{"compound": "monoclinic Cd₄SiTe₆", "space_group": "Cc", "method": "r²SCAN+rVV10", "elastic shear modulus [GPa]": 17, "tensile modulus [GPa]": 43}